transition state of the gas-phase reaction HfCpCl3 + cyclo[CH2SiH2CH2SiH2] → Hf(CH2SiH2CH2SiH2(cyclo[CHCHCHCHCH]))Cl3, singlet path; second reactant: a molecular model of a carbosilane ring of two Si; surface modeled: a low-k organosilicate
functional: ωB97X-D3(BJ)
remark: another of the model's groups binds in the highest saddle, which may lie too low
C-Si Mayer bond order (additional bond between the two reactants): 0.28